SrSnGeSe3S [P21/m] / r2SCAN+rVV10 / calculated density: 4.85 g/cc / formation energy with respect to competing phases: 85 meV/atom / atomisation energy per atom: 3.87 eV/atom
TiMoB2 [Pmc21] / DFT-PBE / calculated density: 6.63 g/cc / formation energy with respect to competing phases: 7 meV/atom / atomisation energy per atom: 6.84 eV/atom / density of states at the Fermi level: 0.18 per eV per atom
KAgZnAs4 [I-4m2] / r2SCAN+rVV10 / calculated density: 4.79 g/cc / formation energy with respect to competing phases: 171 meV/atom / atomisation energy per atom: 2.69 eV/atom / density of states at the Fermi level: 0.24 per eV per atom
BiClF2 [R3m] / optB86b-vdW / calculated density: 6.37 g/cc
Rb2CdSiTe4 [I-42m] / r2SCAN+rVV10 / calculated density: 4.94 g/cc / formation energy with respect to competing phases: -24 meV/atom / atomisation energy per atom: 2.98 eV/atom
K2Mg2TeO6 [C2/m] / DFT-r2SCAN / calculated density: 3.83 g/cc / formation energy with respect to competing phases: -34 meV/atom / atomisation energy per atom: 4.33 eV/atom
CuAu-type CuGaTe2 / DFT-r2SCAN / calculated density: 5.90 g/cc / formation energy with respect to competing phases: 8 meV/atom / atomisation energy per atom: 3.16 eV/atom [experimental value: CuGaTe2 (I-42d): cohesive energy = 3.239 eV per atom (heat of atomization); CuGaTe2 (chalcopyrite, I-42d): density = 5.87 g/cm³]
NaBa3N [Pm-3m] / DFT-r2SCAN / calculated density: 3.90 g/cc / formation energy with respect to competing phases: 146 meV/atom / atomisation energy per atom: 2.64 eV/atom / density of states at the Fermi level: 0.74 per eV per atom
Tl2MgO2 [R-3m] / rev-vdW-DF2 / calculated density: 9.00 g/cc
SrSnN2 [R-3m] / DFT-r2SCAN / calculated density: 6.74 g/cc / formation energy with respect to competing phases: 80 meV/atom / atomisation energy per atom: 4.07 eV/atom
AgPd2Te3Se3 [R3] / DFT (LDA) / calculated density: 8.13 g/cc / density of states at the Fermi level: 0.58 per eV per atom
Cs2Pt [P63/mmc] / DFT-r2SCAN / calculated density: 6.71 g/cc / atomisation energy per atom: 2.43 eV/atom
NaBeF3 [Cc] / r2SCAN+rVV10 / calculated density: 2.49 g/cc / formation energy with respect to competing phases: 38 meV/atom / atomisation energy per atom: 4.85 eV/atom
spinel CdIn2Se4 [Fd-3m] / r2SCAN+rVV10 / calculated density: 5.92 g/cc / formation energy with respect to competing phases: -21 meV/atom / atomisation energy per atom: 3.20 eV/atom [experimental value: CdIn2Se4 (P-42m): density = 5.54 g/cm³ (direct experimental density, not x-ray)]
Zn2NF [P41212] / r2SCAN+rVV10 / calculated density: 4.95 g/cc / formation energy with respect to competing phases: 3 meV/atom / atomisation energy per atom: 3.28 eV/atom
PdCl2 [C2/m] / r2SCAN+rVV10 / calculated density: 4.29 g/cc / formation energy with respect to competing phases: 41 meV/atom / atomisation energy per atom: 3.03 eV/atom [experimental value: PdCl2 (phase not stated): density = 4 g/cm³ (291 K), cohesive energy = 2.83 eV per atom (heats of formation)]